Computed values

Formula, Case, Theory, Remark, "IP (bulk VBM, average of both sides) [eV]"
free-standing fluorite-type CeO2 (Fm-3m) nanosheet with (111) faces and 5 cation layers, without adsorbed species, r2SCAN+rVV10, the same calculation in HSE06 missed its lab check; the k-mesh can miss a band edge, 6.67